DFT results

## Fe2PtPd (space group I4/mmm, tetragonal)
PET-OMat-S (machine-learned potential) results
Hill-averaged shear modulus G_H: 126.3 GPa
modulus of elasticity (Hill average): 228.8 GPa
c11: 176.6 GPa
c12: 17.98 GPa
c13: 8.00 GPa
c33: 158.4 GPa

## ScInAlN3(11-20) surface (space group P3m1, trigonal), thickness t = 4.7 Å
SevenNet-0 (machine-learned potential) results
surface formation energy: 1.84 J/m²